Simulation summary

* CaSnP₂Se₆ (space group Pc): r²SCAN total magnetic moment per atom 0.00 μ_B/atom
* NaTaB₂O₆ (space group Cm): HSE ε(0) 12.8
* Cs₃GeI₃Br₂ (space group Amm2): r²SCAN total magnetic moment per atom 0.00 μ_B/atom
* alpha-boric oxide: r²SCAN ρ_calc 2.53 g/cc, E_compound − E_competing phases -1925 meV per atom, cohesive energy per atom 6.72 eV/atom [measured: density 2.56 g/cm³ (B2O3-I (hexagonal)), cohesive energy 6.4718 eV per atom (hexagonal, 0 K)]
* Mg₂PtCu (space group Fm3̄m), wavelength: 532, thickness: 10: PBEsol, for the best-conducting or the mean polarisation ħω_p of the lowest plasmon (most conductive polarisation or polarisation average) 14.28 eV
* MgCu2Ga (space group Fm-3m): r²SCAN ρ_calc 6.68 g/cc, E_compound − E_competing phases 75 meV per atom, cohesive energy per atom 3.22 eV/atom, N(EF) 0.20 per eV per atom
* BaSrAu2Sb2 (space group P-6m2): isotropic Eliashberg theory in PBEsol, with spin-orbit coupling isotropic Migdal–Eliashberg critical temperature including the spin-orbit interaction 0.0 K
* CaSb₂S₄ (space group R3̄m): r²SCAN+rVV10, averaged at 300 K average hole effective mass 1.28 m_0